crystal; symmetry; system; theory; d(Ag–Ag) (most elongated Ag–Ag bond, shear strain γ = 0%) [Å]; d(Ag–Ag) (most elongated Ag–Ag bond, shear strain γ = 1.4%) [Å]; d(Ag–Ag) (most elongated Ag–Ag bond, shear strain γ = 3.5%) [Å]; d(Ag–Ag) (most elongated Ag–Ag bond, shear strain γ = 7%) [Å]; d(Ag–Ag) (most elongated Ag–Ag bond, shear strain γ = 10.5%) [Å]
Ag; Fm-3m, cubic; in shear on (001) along [110], other stresses relaxed; r2SCAN meta-GGA; 2.903; 2.918; 2.944; 2.992; 3.044